BaRh<sub>2</sub>P<sub>4</sub> (I4/mmm, #139) by r²SCAN => reflectivity for light of wavelength 450 nm 34 %, reflectivity for light of wavelength 550 nm 42 %, reflectivity for light of wavelength 633 nm 45 %, reflectivity for light of wavelength 650 nm 45 %
luzonite (Cu<sub>3</sub>AsS<sub>4</sub>) by r²SCAN => reflectivity for light of wavelength 450 nm 32 %, reflectivity for light of wavelength 550 nm 30 %, reflectivity for light of wavelength 633 nm 29 %, reflectivity for light of wavelength 650 nm 29 %
Ba<sub>2</sub>Ag<sub>3</sub>InSb<sub>4</sub> (P-4m2, #115) by r2SCAN+rVV10 => reflectivity for light of wavelength 450 nm 48 %, reflectivity for light of wavelength 550 nm 44 %, reflectivity for light of wavelength 633 nm 42 %, reflectivity for light of wavelength 650 nm 42 %
Ti<sub>2</sub>PdAu (P4/mmm, #123) by r²SCAN => reflectivity for light of wavelength 450 nm 48 %, reflectivity for light of wavelength 550 nm 49 %, reflectivity for light of wavelength 633 nm 54 %, reflectivity for light of wavelength 650 nm 55 %
La2NiPt3Si4 (P-4m2) by r²SCAN => reflectivity for light of wavelength 450 nm 40 %, reflectivity for light of wavelength 550 nm 43 %, reflectivity for light of wavelength 633 nm 47 %, reflectivity for light of wavelength 650 nm 47 %
NiAs-type TiS by r²SCAN => reflectivity for light of wavelength 450 nm 51 %, reflectivity for light of wavelength 550 nm 54 %, reflectivity for light of wavelength 633 nm 56 %, reflectivity for light of wavelength 650 nm 57 %
LaTiAlGe<sub>2</sub> (I-4m2, #119) by r²SCAN => reflectivity for light of wavelength 450 nm 40 %, reflectivity for light of wavelength 550 nm 50 %, reflectivity for light of wavelength 633 nm 54 %, reflectivity for light of wavelength 650 nm 54 %
HfPt<sub>2</sub>Zn (I4/mmm, #139) by r²SCAN => reflectivity for light of wavelength 450 nm 55 %, reflectivity for light of wavelength 550 nm 55 %, reflectivity for light of wavelength 633 nm 54 %, reflectivity for light of wavelength 650 nm 53 %
Hf<sub>2</sub>CuSi<sub>2</sub> (C2/m, #12) by r²SCAN => reflectivity for light of wavelength 450 nm 46 %, reflectivity for light of wavelength 550 nm 49 %, reflectivity for light of wavelength 633 nm 49 %, reflectivity for light of wavelength 650 nm 50 %
Ti<sub>8</sub>NiRh<sub>3</sub> (P4/mmm, #123) by r²SCAN => reflectivity for light of wavelength 450 nm 53 %, reflectivity for light of wavelength 550 nm 63 %, reflectivity for light of wavelength 633 nm 60 %, reflectivity for light of wavelength 650 nm 59 %
Sr<sub>3</sub>Au<sub>4</sub>As<sub>2</sub> (C2/m, #12) by r2SCAN+rVV10 => reflectivity for light of wavelength 450 nm 47 %, reflectivity for light of wavelength 550 nm 47 %, reflectivity for light of wavelength 633 nm 43 %, reflectivity for light of wavelength 650 nm 42 %
SnTe (Cmcm, #63) by r2SCAN+rVV10 => reflectivity for light of wavelength 450 nm 68 %, reflectivity for light of wavelength 550 nm 65 %, reflectivity for light of wavelength 633 nm 64 %, reflectivity for light of wavelength 650 nm 63 %
YbGa<sub>4</sub>Ge<sub>2</sub> (I4cm, #108) by r²SCAN => reflectivity for light of wavelength 450 nm 63 %, reflectivity for light of wavelength 550 nm 63 %, reflectivity for light of wavelength 633 nm 63 %, reflectivity for light of wavelength 650 nm 64 %
MgPd<sub>2</sub>P (Pnma, #62) by r²SCAN => reflectivity for light of wavelength 450 nm 44 %, reflectivity for light of wavelength 550 nm 47 %, reflectivity for light of wavelength 633 nm 47 %, reflectivity for light of wavelength 650 nm 48 %
Mn<sub>6</sub>AlGe (P4/mmm, #123) by r²SCAN => reflectivity for light of wavelength 450 nm 47 %, reflectivity for light of wavelength 550 nm 50 %, reflectivity for light of wavelength 633 nm 53 %, reflectivity for light of wavelength 650 nm 53 %
Ti2Ni-type Mg<sub>2</sub>Pd by r²SCAN => reflectivity for light of wavelength 450 nm 57 %, reflectivity for light of wavelength 550 nm 66 %, reflectivity for light of wavelength 633 nm 73 %, reflectivity for light of wavelength 650 nm 74 %
Zr<sub>2</sub>Bi (I4/mmm, #139) by r²SCAN => reflectivity for light of wavelength 450 nm 41 %, reflectivity for light of wavelength 550 nm 45 %, reflectivity for light of wavelength 633 nm 50 %, reflectivity for light of wavelength 650 nm 52 %
Sr<sub>2</sub>RhAg (Amm2, #38) by r²SCAN => reflectivity for light of wavelength 450 nm 47 %, reflectivity for light of wavelength 550 nm 53 %, reflectivity for light of wavelength 633 nm 52 %, reflectivity for light of wavelength 650 nm 52 %
Mg<sub>2</sub>Pd<sub>2</sub>Zn<sub>3</sub> (C2/m, #12) by r²SCAN => reflectivity for light of wavelength 450 nm 60 %, reflectivity for light of wavelength 550 nm 76 %, reflectivity for light of wavelength 633 nm 81 %, reflectivity for light of wavelength 650 nm 82 %
TiPd<sub>4</sub>Pt<sub>3</sub> (Immm, #71) by r²SCAN => reflectivity for light of wavelength 450 nm 67 %, reflectivity for light of wavelength 550 nm 68 %, reflectivity for light of wavelength 633 nm 71 %, reflectivity for light of wavelength 650 nm 71 %
La<sub>2</sub>YTe<sub>4</sub> (Imma, #74) by r2SCAN+rVV10 => reflectivity for light of wavelength 450 nm 28 %, reflectivity for light of wavelength 550 nm 30 %, reflectivity for light of wavelength 633 nm 25 %, reflectivity for light of wavelength 650 nm 24 %
Ca<sub>2</sub>Pd<sub>6</sub>Bi (C2/m, #12) by r²SCAN => reflectivity for light of wavelength 450 nm 49 %, reflectivity for light of wavelength 550 nm 54 %, reflectivity for light of wavelength 633 nm 56 %, reflectivity for light of wavelength 650 nm 57 %
AgAu<sub>2</sub>Sn<sub>4</sub> (C2/m, #12) by r²SCAN => reflectivity for light of wavelength 450 nm 76 %, reflectivity for light of wavelength 550 nm 76 %, reflectivity for light of wavelength 633 nm 75 %, reflectivity for light of wavelength 650 nm 75 %
Ag<sub>5</sub>(SeO<sub>4</sub>)F<sub>2</sub> (Amm2, #38) by r²SCAN => reflectivity for light of wavelength 450 nm 9 %, reflectivity for light of wavelength 550 nm 6 %, reflectivity for light of wavelength 633 nm 5 %, reflectivity for light of wavelength 650 nm 5 %
NbMn<sub>4</sub>Ga (F-43m, #216) by r²SCAN => reflectivity for light of wavelength 450 nm 57 %, reflectivity for light of wavelength 550 nm 61 %, reflectivity for light of wavelength 633 nm 64 %, reflectivity for light of wavelength 650 nm 65 %
LaAg<sub>2</sub>Al<sub>5</sub> (Immm, #71) by r²SCAN => reflectivity for light of wavelength 450 nm 62 %, reflectivity for light of wavelength 550 nm 65 %, reflectivity for light of wavelength 633 nm 61 %, reflectivity for light of wavelength 650 nm 61 %
Ca<sub>3</sub>Ag<sub>4</sub>Ga<sub>4</sub> (Immm, #71) by r²SCAN => reflectivity for light of wavelength 450 nm 59 %, reflectivity for light of wavelength 550 nm 64 %, reflectivity for light of wavelength 633 nm 70 %, reflectivity for light of wavelength 650 nm 70 %
Ca<sub>2</sub>Ni<sub>4</sub>AlSi<sub>3</sub> (P-4m2, #115) by r²SCAN => reflectivity for light of wavelength 450 nm 52 %, reflectivity for light of wavelength 550 nm 53 %, reflectivity for light of wavelength 633 nm 58 %, reflectivity for light of wavelength 650 nm 59 %
Lu<sub>5</sub>Si<sub>3</sub> (P6<sub>3</sub>/mcm, #193) by r²SCAN => reflectivity for light of wavelength 450 nm 50 %, reflectivity for light of wavelength 550 nm 49 %, reflectivity for light of wavelength 633 nm 52 %, reflectivity for light of wavelength 650 nm 52 %
TiCr<sub>2</sub>B<sub>2</sub> (I4/mmm, #139) by r²SCAN => reflectivity for light of wavelength 450 nm 58 %, reflectivity for light of wavelength 550 nm 57 %, reflectivity for light of wavelength 633 nm 59 %, reflectivity for light of wavelength 650 nm 59 %
Y<sub>3</sub>ZrN<sub>4</sub> (Cmmm, #65) by r²SCAN => reflectivity for light of wavelength 450 nm 22 %, reflectivity for light of wavelength 550 nm 11 %, reflectivity for light of wavelength 633 nm 2 %, reflectivity for light of wavelength 650 nm 1 %
Nb<sub>4</sub>SnC<sub>2</sub>Bi (P-6m2, #187) by r²SCAN => reflectivity for light of wavelength 450 nm 50 %, reflectivity for light of wavelength 550 nm 54 %, reflectivity for light of wavelength 633 nm 54 %, reflectivity for light of wavelength 650 nm 57 %